bare monoclinic HfO2(-111), O atom (bonded to O and 2 Hf of the surface) of adsorbed atomic O, coverage 0.76 per nm² by HSE06 ΔSCF on r2SCAN+rVV10 geometries (remark: not checked against measurements; less sure, as electrons probably drifted into a level that the hole pulls down) → ΔBE(O 1s) vs. gas-phase H2O (reference O bonded to 2 H) -1.94 eV
Si4O5N2 on (001)-oriented Si, O atom (bonded to 3 Si at 1.77 to 1.93 Å; 2.6 Å from the defect's centre; 0.6 Å into the Si from the interface) at interstitial H (charge +1; 0.1 Å into the Si from the interface) in a stack by r2SCAN ΔSCF on HSE06 geometries (remark: atoms' shifts narrowly missed their lab check; one small model of the interface; includes a wider rearrangement of the stack; atoms move off their sites) → O 1s core-level shift (CLS) referenced to the same atom in the defect-free cell 1.80 eV
La-doped HfO2/SiO2/Si(001), O atom (bonded to 2 Hf at 2.00 to 2.01 Å and 1 La at 2.32 Å; 4.9 Å from the defect's centre; 2.3 Å into the amorphous HfO2 from the SiO2/HfO2 interface nearest the channel's upper face) at an O vacancy with added H (charge +1; at the SiO2/HfO2 interface nearest the channel's upper face) in a stack by r2SCAN ΔSCF on HSE06 geometries (remark: atoms' shifts narrowly missed their lab check; one small model of the interface; includes a wider rearrangement of the stack; atoms move off their sites; includes this model's interface dipole) → O 1s core-level shift relative to the mean binding energy inside the defect-free amorphous SiO2 on the channel's upper face -2.38 eV
SiO2 film on (11-20)-oriented 4H-SiC, O atom (bonded to 2 Si at 1.64 to 1.65 Å with an angle of 144°; 2.4 Å from the defect's centre; 3.9 Å into the amorphous SiO2 from the interface) at an O vacancy (charge 0; 3.9 Å into the amorphous SiO2 from the interface) in a stack by PBEsol ΔSCF on HSE06 geometries (remark: atoms' shifts narrowly missed their lab check; one small model of the interface) → O 1s core-level shift (CLS) referenced to the same atom in the defect-free cell -0.28 eV, contribution of initial-state effects to the oxygen 1s XPS shift compared with the same atom without the defect -0.04 eV, screening part of the defect-induced O 1s core-level shift (same atom, with vs. without the defect) -0.24 eV